crystal, system, theory, remark, result
bare Ir(111), "Ta atom (bonded to 4 N, and to Ir of the surface) of intact adsorbed Ta(NtBu)(NEt2)3, coverage 0.63 per nm²", r²SCAN+rVV10, -, shortest bond length Ta-N 1.92 Å; longest bond length Ta-N 2.31 Å; bond length Ta-Ir (to the surface) 2.54 Å; height above the adsorbate-free surface's top heavy atom 2.4 Å
hydroxylated anatase TiO2(001) slab with 4.7 terminally bound OH per nm² of surface, "Ta atom (in C10H31N5Ta; bonded to 5 N, and to O of the surface) of reacted Ta(NMe2)5 (turned into C10H31N5Ta (with H from the slab, on O)), adsorbed at a surface density of 0.78 × 10¹⁴ per cm²", r²SCAN+rVV10, the real surface's full reconstruction is left out; other products may be lower, shortest bond length Ta-N 2.00 Å; longest bond length Ta-N 2.48 Å; bond length Ta-O (to the surface) 2.20 Å; height above the adsorbate-free surface's top heavy atom 2.5 Å
amorphous Ta2O5 surface with OH at an areal density of 4.7 nm⁻², "Ta atom (in C12H29N3Ta; bonded to 3 N, and to 2 O of the surface) of the adsorbed product of the step O-H* + Ta(NtBu)(NEt2)3 → O-Ta(NtBu)(NEt2)2* + HNEt2, adsorbed at a surface density of 0.79 × 10¹⁴ per cm²", r²SCAN+rVV10, "one small patch, and a learned potential made the glass; the surface is metastable, as it has a lower form; the product may have lower forms", shortest bond length Ta-N 1.80 Å; longest bond length Ta-N 2.01 Å; shortest bond length Ta-O (to the surface) 2.14 Å; longest bond length Ta-O (to the surface) 2.16 Å; height above the adsorbate-free surface's top heavy atom -0.2 Å
amorphous HfO2 surface with OH at an areal density of 6.7 nm⁻², "Ta atom (in C8H24N4Ta; bonded to 4 N, and to 2 O of the surface) of the adsorbed product of the step O-H* + Ta(NMe2)5 → O-Ta(NMe2)4* + HNMe2, adsorbed at a surface density of 0.84 × 10¹⁴ per cm²", r²SCAN+rVV10, "one small patch, and a learned potential made the glass; the product may have lower forms", shortest bond length Ta-N 2.02 Å; longest bond length Ta-N 2.25 Å; shortest bond length Ta-O (to the surface) 2.05 Å; longest bond length Ta-O (to the surface) 2.12 Å; height above the adsorbate-free surface's top heavy atom 0.8 Å